Computed values

compound & space group & system & theory & remark & result \\
\hline
trimethylsilylated amorphous SiO$_{2}$ (2.1 OSi(CH3)3 nm⁻², 2.1 OH nm⁻²) & - & etch step (*O)3Si(OSi(CH3)3) + HCl(g) → (*O)3SiCl + Si(CH3)3(OH)(g) (HCl replacing OSi(CH3)3), at the Si that starts bonded to O at 1.59, O at 1.61, O at 1.65 and O at 1.65 Å, whose 1.59 Å bond breaks, 1.45 nm² cell & r2SCAN+rVV10 & one patch of a glass that a learned potential made; one site of one small amorphous model; the saddle covers only a later part of the step & change in the cell's outward dipole (at the transition state, from the surface before the step) 0.13 e Å \\
single Ir adatom on monolayer WS$_{2}$ under 3% of biaxial tension & - & - & rev-vdW-DF2 & the same calculation in r2SCAN+rVV10 missed its lab check on barriers & hopping diffusion barrier in the easiest direction 1.216 eV \\
the gas-phase silylation MoO2I2 + SiH2Cl2 → MoO2(SiHCl2)I + HI & - & - & ωB97M-V//ωB97X-D3(BJ) & not checked against measurements; a species has a lower, rearranged form & reaction enthalpy at 298 K 110.8 kJ/mol; Gibbs energy of reaction at 100 °C and 1 bar 114.8 kJ/mol; Gibbs energy of reaction at 200 °C and 1 bar 116.7 kJ/mol; Gibbs energy of reaction at 300 °C and 1 bar 118.5 kJ/mol; Gibbs energy of reaction at 400 °C and 1 bar 120.4 kJ/mol \\
fluorinated α-Al2O3(0001), with 15.3 F per nm² & - & ligand transfer F* + SiFCl3 → Cl* + SiF2Cl2, which hands Cl to a top Al atom (originally bonded to 3 O and 3 F), 1.37 nm² cell & rev-vdW-DF2//r2SCAN+rVV10 & not checked against measurements; a surface atom is also pulled from its site & reaction energy (from the separated reactants to the adsorbed products, before desorption) 1.76 eV \\
gaseous AlMe2(SMe) & - & name: (methanethiolato)dimethylaluminium & G0W0@ωB97X-D3(BJ)//ωB97X-D3(BJ) & not checked against measurements & binding energy of occupied level 8 (counted from the highest, with levels of like energy grouped) 20.0 eV; binding energy of occupied level 9 (counted from the highest, with levels of like energy grouped) 22.0 eV; binding energy of occupied level 10 (counted from the highest, with levels of like energy grouped) 23.9 eV \\
In(OH)$_{2}$(H$_{2}$O)-AsH$_{2}$ + H$_{2}$O$_{2}$ reaction in water (In–As bond oxidation, cluster model of InAs) & - & 6 further explicit waters, etchant at 1 mol/L, multistep oxidation & ωB97M-V/C-PCM//B3LYP-D4 & this method missed its lab check; the change with temperature is unreliable; probably too high, as this functional overestimates saddles with a long O-O bond; the metal has fewer neighbors than in many solids, so may react far more easily than its film; the metal may hold too few waters; ωB97M-V's barriers on metals are below measured ones & log10 of the Eyring rate per bond in s⁻¹ (80 °C, 1 mol/L of etchant) -4.2 \\
AlN (aluminum nitride) & - & tungsten substitutional on aluminum, charge -1, spin 2, about Cs symmetry, nucleus: Al with 4 N at 1.85 to 1.91 Å, 2.92 Å from the atom with the most spin, mean of 2 alike & PBEsol on HSE06 geometries & sensitive to the k-mesh; the isotropic part lacks core polarization & isotropic ²⁷Al hyperfine coupling a 8.30 MHz; axial ²⁷Al hyperfine coupling b (A∥ = a + 2b) 1.12 MHz \\
amorphous In-Ga mixed oxide with a molar In-to-Ga ratio of 1:1 & - & O atom (neighbours Ga at 1.87 Å (which has 4 O), Ga at 1.92 Å (5 O), Ga at 2.01 Å (5 O)), defect-free, quenched sample 7, 1 eV broadening, energy scale calibrated to ZnO's measured peak & r2SCAN with a full core hole & such values missed their lab check; a learned potential made the glass & onset of the O K-edge absorption (where the cross-section reaches 0.25 Mb) 532.90 eV; centroid of the O K-edge absorption (over 528 to 548 eV) 538.65 eV; peak energy of the O K-edge absorption (1st of 3 peaks) 534.8 eV; peak energy of the O K-edge absorption (2nd of 3 peaks) 538.4 eV; peak energy of the O K-edge absorption (3rd of 3 peaks) 542.0 eV \\
RuO$_{2}$ (ruthenium dioxide) & No. 136 & Cl$_\text{i}$ migration, at rest Cl takes a site of O and pushes that atom out, in the fastest direction, along [001], under 1 bar each of HCl and H2, as if the solution stayed dilute and no compound formed & r2SCAN + harmonic transition-state theory & not checked against measurements; run without spin, though r2SCAN would give the crystal moments; one saddle of the network is mostly a move of host atoms, with an assumed prefactor; an unconverged hop may be higher; reaching this path from the most stable site may cost more & log10 of the permeability in atoms/(m s) (100 °C) -79.6; log10 of the permeability in atoms/(m s) (400 °C) -36.6; log10 of the permeability in atoms/(m s) (800 °C) -16.6 \\
monoclinic HfO2 & P21/c & Si on Hf's site next to interstitial Li, charge +1, atom: O with 1 Si at 1.80 Å, 1 Li at 1.99 Å and 2 Hf at 2.30 to 2.34 Å, 1.8 Å from the defect & PBEsol ΔSCF on r2SCAN geometries & such values missed their lab check & core-level O 1s binding-energy shift (relative to the same site in the perfect crystal) 0.50 eV; core-level O 1s binding-energy shift (relative to the mean over O's sites in the perfect crystal) 0.26 eV \\
Rh/Mo(211) (single adatom) & - & - & transition-state theory on RPBE with r2SCAN+rVV10's prefactor & the same calculation in r2SCAN+rVV10 missed its lab check on barriers; the prefactor is assumed, and may be tenfold off & rate per path of exchange with a surface atom (25 °C) 3.1e-12 s⁻¹; rate per path of exchange with a surface atom (100 °C) 1.9e-07 s⁻¹; rate per path of exchange with a surface atom (250 °C) 0.054 s⁻¹; rate per path of exchange with a surface atom (400 °C) 57 s⁻¹ \\
4H-SiC & P63mc & B on C's site next to Mg on Si's site, on the quasi-cubic site of C and the quasi-cubic site of Si, net spin 2 μB at charge +1 and 1 μB at charge 0, in a metastable form at charge 0 & HISS & one charge is never the lowest (negative U); such values missed their lab check & relaxation energy (charge +1, from the geometry of charge 0) 0.41 eV; Huang Rhys factor (charge +1, from the geometry of charge 0) 7.2; effective phonon energy (charge +1, along the +1/0 configuration coordinate) 50 meV; relaxation energy (charge 0, from the geometry of charge +1) 0.39 eV; Huang Rhys factor (charge 0, from the geometry of charge +1) 6.7; effective phonon energy (charge 0, along the +1/0 configuration coordinate) 50 meV \\
initially bare Au(111), after adsorbing 13.7 F per nm² & - & 0.87 nm² cell & r2SCAN+rVV10 & a rebuilt layer, which a real surface needn't reach; from a provisional projection & mean ICOHP of the intact back bonds to Au before the modification (surface Au bonded to 1 F of the added atoms) -0.67 eV; mean ICOHP of the intact back bonds to Au after the modification (surface Au bonded to 1 F of the added atoms) -0.68 eV \\
WC (tungsten carbide) & No. 187 & chromium in an interstitial position & r2SCAN & - & Bader charge of Cr 0.33 e; magnetic moment of Cr 0 μB; relaxation volume 15.4 Å³; shortest Cr-C distance 1.88 Å; shortest Cr-W distance 2.32 Å \\
gaseous SiH2(NHtBu)2 & - & name: bis(tert-butylamino)silane (BTBAS) & binary-encounter-Bethe (BEB) theory on G0W0 levels//ωB97X-D3(BJ) & not checked against measurements & total electron-impact ionization cross section at 70 eV 32.7 Å²; total electron-impact ionization cross section at 100 eV 31.6 Å²; total electron-impact ionization cross section at 200 eV 24.8 Å²; total electron-impact ionization cross section at 500 eV 14.4 Å²; total electron-impact ionization cross section at 1000 eV 8.68 Å² \\
a-InGaZnO$_{4}$ dosed with 3.4 HF per nm², starting from the bare surface & - & recoil ejection of InF from the surface, kick along the outward normal to the group InF as a whole, which has 4 In-O bonds to the surface and whose In lies 1.92 Å below the highest atom, 1.16 nm² cell at 0 K, one trajectory after a recoil of 13.99 eV, the departing fragment being the kicked atoms with any ligands that hung on them, less any that have broken away & r2SCAN molecular dynamics & a learned potential made the glass & kinetic energy of the departing fragment along the normal (at 119.8 fs) 1.66 eV; kinetic energy of the departing fragment along the normal (at 157.3 fs) 1.13 eV; kinetic energy of the departing fragment along the normal (at 196.3 fs) 1.02 eV \\
GaAs (gallium arsenide) & No. 216 & Zn interstitial at the Ga core of the perfect 60° dislocation, Burgers vector 1/2⟨110⟩, line along ⟨110⟩, glide plane (111), core structure: glide set, with a 5/7 ring and a single period, one defect per 16.0 Å of line & r2SCAN & this method missed its lab check in Si; the core shifts or is rebuilt, so it depends on the defects' spacing & binding energy to the dislocation (positive if they attract, Fermi level at mid-gap, charge 0 at the core and +2 in the bulk) 1.44 eV; binding energy to the dislocation (positive if they attract, charge 0) 1.58 eV \\
initially bare Al(111), then modified (added F: 29.0 per nm²) & - & recoil ejection of F from the surface, kick along the outward normal to the F atom, which has 2 F-Al bonds to the surface and is outermost, 0.83 nm² cell at 0 K & r2SCAN & - & mean length of its F-Al bonds to the surface (before the kick) 1.82 Å; Bader charge of the kicked F (before the kick) -0.85 e; mean Bader charge of the Al bonded to it (before the kick) 2.55 e \\
ZrO$_{2}$($\bar{1}$11) (monoclinic, fluorinated surface, 18.0 F/nm²) & - & reaction Zr* + 4 F* + Ga(NMe2)3(g) → Zr vacancy + ZrF3(NMe2)(g) + GaF(NMe2)2(g) at a top Zr atom (originally bonded to 6 F; already out on the surface, 6.4 Å from its lattice site), in a rebuilt form of the surface, 1.33 nm² cell & r2SCAN+rVV10 & this method missed its lab check on which materials etch; the surface has many rebuilt forms, and lower ones may exist; the surface is metastable, as it has a lower form & overall reaction energy per atom removed 2.92 eV \\
(10$\bar{1}$0) surface of GaN with one NH$_{2}$ group bound to each outermost gallium atom and one hydrogen atom to each outermost nitrogen atom & - & surface N atom (bonded to 3 Ga, and to Ga of the adsorbate; 1.7 Å below the adsorbate-free surface's top heavy atom) beside the adsorbed product of the step N-H* + GaMe3 → N-GaMe2* + CH4, coverage 1.01 per nm² & r2SCAN+rVV10 & the product may have lower forms & shortest bond length N-Ga 1.94 Å; longest bond length N-Ga 1.96 Å; bond length N-Ga (to the adsorbate) 2.00 Å \\
AlAs (aluminum arsenide) & No. 216 & Be_Al at the Al core of the 30° Shockley partial dislocation, Burgers vector 1/6⟨112⟩, line along ⟨110⟩, glide plane (111), core structure: glide set, with its core atoms paired along the line, one defect per 16.1 Å of line & HSE06 on r2SCAN geometries & not checked against measurements & most stable charge state (at the core, Fermi level at mid-gap) 1 e; most stable charge state (in the bulk, Fermi level at mid-gap) -1 e \\
the reaction CoCp2* → Co(Cp)* + (Cp)* on Co/Si-terminated CoSi(100) precovered with 14.1 Si per nm² & - & 1.56 nm² cell & rev-vdW-DF2 & this method missed its lab check on clean surfaces' barriers; DFT didn't follow the whole path & activation barrier from the adsorbed reactant 1.36 eV; energy of the transition state relative to the gas-phase reactant 0.13 eV \\
(2×1) Si(001) with H termination everywhere else & - & band of the rock of CH3 bonded to Ge (2 modes per cell) at the reacting site after the step SiH3CH3(g) → SiH3* + CH3* (at the two atoms of one dimer (bare Ge and bare Ge)), 2.4 nm² cell & rev-vdW-DF2 & not checked against measurements; the product may have lower forms & infrared intensity (per cell, field normal to the surface) 0.2 km/mol \\
hexagonal lanthanum oxide & No. 164 & aluminum substitutional on lanthanum, charge +1, C1 but nearly Cs symmetry, local vibrational mode: the 4th highest of 4 & r2SCAN & - & share of the mode's kinetic energy (on the defect's Al) 0.28; share of the mode's kinetic energy (on an O 1.80 Å from the defect's Al, the highest in share of 3 such) 0.21; share of the mode's kinetic energy (on an O 1.81 Å from the defect's Al) 0.16; share of the mode's kinetic energy (on an O 1.80 Å from the defect's Al, the 2nd highest in share of 3 such) 0.13; share of the mode's kinetic energy (on an O 1.80 Å from the defect's Al, the 3rd highest in share of 3 such) 0.09; angle of the motion from the c axis (for the defect's Al) 13 degrees \\